{"compound": "ordered TaSe1.5S1.5", "space_group": "P21/m", "system": "spin polarization neglected", "method": "vdW-DF3-opt2", "volumetric mass density [g/cm3]": 7.01, "density of states at the Fermi level [per eV per atom]": 0.08}
{"compound": "Cs2PdP2", "space_group": "Cmcm", "method": "r2SCAN+rVV10", "volumetric mass density [g/cm3]": 4.85, "energy relative to competing phases [meV per atom]": 259, "atomization energy per atom [eV/atom]": 3.03, "density of states at the Fermi level [per eV per atom]": 0.63}